Calculated properties

* 180° domain wall of (010) orientation in ZrO₂ in its polar orthorhombic Pca2_1 structure, with the tetragonal pattern reversed and the polar layers in register, which is locally Pbca, at -2% biaxial strain across the polar axis: LDA on r²SCAN+rVV10 geometries (remark: not checked against measurements) domain wall energy per unit area -56.7 mJ/m², domain-wall migration barrier for a one-step shift of the whole wall, with O staying in its cation tetrahedron 352.0 mJ/m²
* 180° domain wall of (010) orientation in HfO₂ in its polar orthorhombic Pca2_1 structure, with the tetragonal pattern kept and the polar layers in register, strained across the polar axis by 0% along a and -1.5% along b: PBEsol (remark: not checked against measurements) domain wall energy per unit area 436 mJ/m², domain-wall migration barrier for a one-step shift of the whole wall, with O staying in its cation tetrahedron 75.8 mJ/m², polarisation jump ΔP across the wall, oxygen not leaving its cation tetrahedron 113.5 μC/cm²
* 180° domain wall of (010) orientation in Hf₀.₅Zr₀.₅O₂ in its polar orthorhombic Pca2_1 structure, with the tetragonal pattern kept and the polar layers shifted by half a cell, cations ordered in planes that alternate along c, at -1% biaxial strain across the polar axis: r2SCAN (remark: not checked against measurements) domain wall energy per unit area 342.8 mJ/m², domain-wall migration barrier for a one-step shift of the whole wall, with O staying in its cation tetrahedron 92.2 mJ/m², polarisation jump ΔP across the wall, oxygen not leaving its cation tetrahedron 110.7 μC/cm²
* the 180° domain wall on (10-10) in wurtzite AlN, the zigzag inversion boundary IDB*, at +5% biaxial strain across the polar axis: LDA on r²SCAN+rVV10 geometries (remark: not checked against measurements) domain wall energy per unit area 196.2 mJ/m², DW migration barrier (whole wall, one step) 265.8 mJ/m²
* (213̄0)-oriented 180° domain wall in ZnO with the wurtzite structure, an IDB* with a kink every 2½ cells, whose step moves those kinks: LDA on r²SCAN+rVV10 geometries (remark: not checked against measurements) domain wall energy per unit area 213.4 mJ/m², DW migration barrier (whole wall, one step) 96.8 mJ/m²